{"compound": "Bi15CuTi15MoO56", "space_group": "C2", "method": "r2SCAN", "net magnetization [μ_B/atom]": 0.00}
{"compound": "BaTb2Rh3Ir3", "space_group": "P-3m1", "method": "r2SCAN", "remark": "4f moments left out", "net magnetization [μ_B/atom]": 0.00}